Computed values

monoclinic Nb2SiTe4 (P21/c) by r2SCAN+rVV10 => shear modulus 27.9 GPa, modulus of elasticity 68.2 GPa, Poisson ratio 0.22, density 6.65 g/cm³, bulk modulus (K) 30.6 GPa, AU 5.3
orthorhombic MnPd3Al (Cmcm) by DFT (r2SCAN) => abs(CQ) for Al 1.29 MHz, highest pure quadrupole resonance frequency of aluminum 0.382 MHz